rVV10 predicts that Gd(NO3)(OH)2 (space group P21, No. 4) has a length of lattice vector a of 6.344 Å, a b lattice parameter of 3.754 Å, a length of lattice vector c of 7.719 Å and an interaxial angle β of 96.99 °.